DFT results

| compound | space group | case | functional | remark | result |
|---|---|---|---|---|---|
| alpha-quartz SiO2 | P3221 | C on O's site next to C on Si's site, charge -1, spin 1/2, about C1 symmetry, nucleus: O with 2 Si at 1.60 to 1.63 Å, 2.84 Å from the atom with the most spin | PBEsol on HSE06 geometries | this charge is never the stable one | isotropic ¹⁷O hyperfine coupling a -13.5 MHz; axial ¹⁷O hyperfine coupling b (A∥ = a + 2b) -4.11 MHz; quadrupole coupling eQVzz/h of ¹⁷O -5.06 MHz; net spin on the atom (in its Voronoi cell) 0.026 electrons |
| amorphous In-Ga oxide (In:Ga = 3:1) | - | O atom (bonded to 2 In and 2 Ga; 2.79 Å from the defect) at an O vacancy holding one H (charge -1; as H on metal; the missing O was bonded to 3 In and 1 Ga; nearest metals Ga at 1.3 Å, In at 1.7 Å, In at 2.6 Å, In at 2.6 Å and In at 3.7 Å) | LAK on r²SCAN geometries | such values missed their lab check; a learned potential made the glass; metals trap two of the electrons, and in HSE06 such forms are almost never as stable as charge +1 | quadrupole coupling C_Q of ¹⁷O -2.12 MHz |
| aqueous conversion of [Cu(H2PO4)(H2O)5]⁺ (octahedral, doublet, ligand bound by 1 phosphoryl O, protonated at phosphoryl O ×2) to [Cu(H2PO4)(H2O)4]⁺ (square pyramidal, doublet, ligand bound by 1 phosphoryl O, protonated at phosphoryl O ×2) | - | balanced by liquid water; ligand, in any protonation state: phosphate | PBE0-D3(BJ)/SMD//B3LYP-D4 with no outer waters | not checked against measurements | standard Gibbs energy change at 25 °C -4.1 kJ/mol |
| reaction 3 MoCl5(g) + 6 SiH3CH3(g) → Mo3Si(s) + 5 SiCl3CH3(g) + 17/2 H2(g) + CH4(g) | - | - | RPBE//rev-vdW-DF2 | this method missed its lab check, putting depositions too far uphill | electronic reaction energy -11.53 eV; reaction free energy with each gas at 1 bar (200 °C) -13.93 eV; reaction free energy with each gas at 1 bar (300 °C) -14.38 eV; reaction free energy with each gas at 1 bar (400 °C) -14.85 eV |
| zinc-blende GeSi | F-43m | Ca on Si's site, ordered model, neutral, Ca relaxed off the site | r²SCAN + T-matrix and Boltzmann transport | this method missed its lab check; rough, as it's largely extrapolated to long waves; rough, as its electronic state depends on the k-points; the real, disordered material conducts heat much less well; rough, as an atom is too loosely held to be harmonic; sensitive to a small gap between the defect's levels | lattice thermal conductivity at 300 K (1e21 defects/cm³) 9.36 W/(m K) |
| bare Mo(110) | - | ordered monolayer of the carboxylic acid C7H6O2 (R-COOH → RCOO* + ½ H2, R = phenyl) | rev-vdW-DF2 | this kind of calculation missed its lab check; at one density or more, a carboxylate has bent over, and binds through its carbon too | packing density with the lowest energy per molecule (out of 3.58, 4.09 and 4.77) 3.58 molecules/nm² |
| CH2CH(O)CH2NC* ⟶ CH2CHCH2NC* + O* at the Ni-terminated (100) facet of δ-phase Ni2Si (lattice constants b < a < c) | - | - | RPBE//rev-vdW-DF2 | not checked against measurements | reaction energy (each species adsorbed separately) -0.77 eV |
| reaction Ru(PhEt)(chd)* → Ru(PhEt)* + chd* on Ru(0001) | - | PhEt: ethylbenzene, chd: 1,3-cyclohexadiene | r²SCAN+rVV10//rev-vdW-DF2 | the same calculation in rev-vdW-DF2 missed its lab check; the path may rise further; only an estimate, as no saddle converged | activation barrier from the adsorbed reactant 1.80 eV; energy of the transition state relative to the gas-phase reactant -0.59 eV |
| (Y, H) co-doped anatase TiO2 (1 Y_Ti + 1 H_i in 8 f.u.) | - | lowest arrangement found, stress-free, space group P1 | r²SCAN+rVV10 | not checked against measurements | effective coordination number of Y 5.8; largest displacement of Y from its ideal site 0.06 Å; largest displacement of O from its ideal site 0.79 Å; mean bond length of H 0.972 Å; shortest bond of H 0.972 Å; effective coordination number of H 1 |
| Al2La | Fd-3m | Cl in an interstitial position | LAK + defect scattering theory | not checked against measurements | residual resistivity in the dilute limit 41.2 μΩ cm per at.% |
| reaction Ti(CH3CH(CH3)O)2(NH2)* → Ti(CH3CH(CH3)O)(NH2)* + CH3CH(CH3)O* on N/Ti-terminated TiN(100) | - | - | optB88-vdW//rev-vdW-DF2 | the same calculation in rev-vdW-DF2 missed its lab check | activation barrier from the adsorbed reactant 1.41 eV |
| H-terminated Si(100)-(2×1), one H per dimer atom, after substituting I for 1.7 H per nm² | - | reaction H(surface) + 1/2 I2(g) → I(surface) + 1/2 H2(g), 1.18 nm² cell | RPBE//r²SCAN+rVV10 | r2SCAN+rVV10 missed its lab check on metals | mean reaction energy (from zero up to this coverage) -0.72 eV |
| Ti at the Mo(001)/TiN(001) coincidence interface | - | one solute atom per 0.79 nm², matched at 8:9 surface cells, rotated by 45°, TiN strained by -0.7% and -0.7% | RPBE | the same calculation in r2SCAN missed its lab check; an idealized interface, with no sites tried inside the TiN | Rice-Wang change in the work of separation per solute atom (negative if embrittling) (solute on the Mo fracture surface) 0.00 eV |
| free-standing (001) slab of polar orthorhombic (Pca21) HfO2 with 6 cation layers | - | polar axis c, with 2 × (O replaced by NH) on each face per 26 Å² cell, faces named by its polarization as cut | one-shot HSE06 on r²SCAN+rVV10 orbitals and geometries | not checked against measurements | energy of the crystal that it was cut from relative to the bulk monoclinic (P21/c) phase 71.9 meV per cation |
| amorphous InGaZnO4 of low density (4.75 g/cm³) | - | In atom (with a share of the trapped electrons; neighbours O at 2.03, 2.12 and 2.18 Å; nearest metal Ga at 2.83 Å; 3.03 Å from the defect) at interstitial H (charge -1; as a hydroxyl; nearest metals Ga at 2.6 Å, In at 2.9 Å, In at 3.0 Å, Ga at 3.8 Å and Zn at 3.8 Å) | HSE06 ΔSCF on r²SCAN geometries | not checked against measurements; a learned potential made the glass; metals trap two of the electrons, and in HSE06 such forms are almost never as stable as charge +1; without the cell's charged background, about 0.2 eV higher per unit of positive charge | core-level In 3d binding-energy shift (relative to its element's mean in the defect-free film) -0.59 eV |
| isolated neutral Al–K atom pair | - | lowest electronic state found, head-on collision, by centre-of-mass energy | scalar-relativistic PBE0 | not checked against measurements | distance of closest approach (at 1000 eV) 0.4235 Å; distance of closest approach (at 3000 eV) 0.2593 Å |
| gas-phase dissociation InF3(SMe2) → InF2(SMe2) + F | - | - | ωB97M-V//ωB97X-D3(BJ) | not checked against measurements | bond dissociation energy at 0 K 4.71 eV |
| the aqueous oxidation of the Si-Si bond of SiH2(SiH3)-SiH3 (a cluster model of silicon) by H2O2 with NH3 | - | 3 further explicit waters, etchant at 1 mol/L, its parts already together, multistep oxidation | LC-ωPBE-D3(BJ)/SMD//B3LYP-D4 | this method missed its lab check; the change with temperature is unreliable | log10 of the Eyring rate per bond in s⁻¹ (80 °C, 1 mol/L of preassociated etchant) -4.3 |
| Si vacancy near the SiO2/Si(001) interface (model 3) | - | 3.3 Å into the Si from interface 2, at a site bonded to 4 Si | r²SCAN | one site in one model; a metastable level in HSE06; a nearby site is lower; a lower state of another sort isn't counted; the defect moves or rebonds away from this site; includes a wider rearrangement of the stack; the same calculation in HSE06 missed its lab check | transition level above valence band of Si (0/-2) 0.63 eV; transition level above valence band of Si (-1/-2) 0.40 eV |
| gas-phase dissociation Et2O⁺ → CH3CHOCH2CH3⁺ + H | - | parent molecule: diethyl ether | ωB97M-V//ωB97X-D3(BJ) | not checked against measurements | dissociation energy at 0 K 0.71 eV |
| Si2=N• dangling bond near the Si3N4/Si(001) interface | - | 0.6 Å into the amorphous Si3N4 from interface 2 | HISS | one site in one model; one charge is only metastable; the glass itself may hold the carrier; the same calculation in HSE06 missed its lab check | transition level above valence band of Si (+1/-1) -0.18 eV |
| m-ZrO2 (120) twin boundary | - | - | GGA-PBEsol | not checked against measurements | grain boundary energy 1.449 J/m² |
| migration of the cyclic ligand from Ir(cyclo[CCHCHCHCH])* onto the Al/Ir-terminated IrAl(110) surface, leaving a bare Ir adatom | - | - | optB88-vdW//rev-vdW-DF2 | the same calculation in rev-vdW-DF2 missed its lab check | activation barrier from the adsorbed reactant 1.19 eV |
| SiBr3I* on Si-terminated TaSi2(10-12) | - | - | detailed balance with unit sticking on r²SCAN+rVV10//rev-vdW-DF2 | the same calculation in rev-vdW-DF2 missed its lab check on binding energies | log10 of the desorption rate constant in s⁻¹ (200 °C) 11.9; log10 of the desorption rate constant in s⁻¹ (300 °C) 12.7; log10 of the desorption rate constant in s⁻¹ (400 °C) 13.2 |